Computed values

1. B7P7Si2 (space group R3m, #160): DFT-r2SCAN energy of formation -0.30 eV per atom